Within HSEsol, a 2D slab of GaHO2 is found to have a calculated band gap Eg of 4.18 eV. Within DFT (r2SCAN), Al2CdGa2MgO8 in Imm2 ([100] axis strained by +2%, remaining dimensions unchanged) is found to have a calculated band gap Eg of 3.36 eV. Within DFT-LDA, Bi3S2Sb3Se4 in P3m1 is found to have a calculated band gap Eg of 0.00 eV. As measured, CsGeI3 (R3m) has a band gap of 1.6 eV. cubic perovskite cesium germanium triiodide was studied in HSE06@PBE, where its calculated band gap Eg equals 0.84 eV. Within DFT (r2SCAN), Al2As2Ga3N3 in R3m is found to have a calculated band gap Eg of 0.00 eV. GeMgO2 in Cm was studied in HSE06@PBE, where its calculated band gap Eg equals 2.15 eV. Within DFT (PBEsol), CCrNTi in Pm is found to have a calculated band gap Eg of 0.00 eV. Te4TiZn in P2/m was studied in HSE03, where its calculated band gap Eg equals 0.00 eV.